Computed values

cubic Sn₃Sr₄ in I4̄3d by PET-OMat-S (machine-learned potential) => formation energy per atom -0.51 eV atom⁻¹
cubic Al₅CuSe₈ in F4̄3m by DFT (r2SCAN) => formation energy per atom -0.91 eV atom⁻¹
CaSnZnO3 in P4mm by DFT-LDA => formation energy per atom -2.06 eV atom⁻¹
SrMgCuBi2 in P3m1 by DFT (PBEsol) => formation energy per atom -0.31 eV atom⁻¹
monoclinic Ga₃Au₃Se₅Te in Cm by PBE+D3(BJ) => formation energy per atom -0.13 eV atom⁻¹
Sc2AgAl in F-43m by DFT (PBE) => formation energy per atom -0.08 eV atom⁻¹
Sn2GeGa5 in P3m1 by TPSS (remark: doubtful: it includes the strain energy of another functional's geometry) => formation energy per atom 0.11 eV atom⁻¹
PdIrSi2 in P21/m by TPSS (remark: doubtful: it includes the strain energy of another functional's geometry) => formation energy per atom -0.63 eV atom⁻¹
orthorhombic In₃Pt₃BC in Amm2 by DFT (PBE) => formation energy per atom 0.25 eV atom⁻¹
orthorhombic tin(II) oxide in Pmn2₁ by rev-vdW-DF2 => formation energy per atom -1.37 eV atom⁻¹ [experimental value: SnO (romarchite, P4/nmm): formation enthalpy -285.8 kJ/mol]
tetragonal In₂O₂Te in I4/mmm by PBE+D3(BJ) (remark: doubtful: it includes the strain energy of another functional's geometry) => formation energy per atom -0.92 eV atom⁻¹
Cu2InAlO4 in P2/m by DFT (r2SCAN) (remark: doubtful: it includes the strain energy of another functional's geometry) => formation energy per atom -1.78 eV atom⁻¹
hexagonal WNbS₄ in P6̄m2 by r2SCAN+rVV10 => formation energy per atom -1.08 eV atom⁻¹
B1 scandium(III) nitride by DFT (PBE) => formation energy per atom -1.93 eV atom⁻¹ [experimental value: formation enthalpy -285 kJ/mol, or -1.48 eV/atom (298 K)]
tetragonal AlAuMn₆C₂ in P4/mmm by DFT (r2SCAN) (remark: doubtful) => formation energy per atom -0.23 eV atom⁻¹
monoclinic ordered SnCd₂Se₁.₅Te₁.₅ in Cm by DFT (PBE) => formation energy per atom -0.40 eV atom⁻¹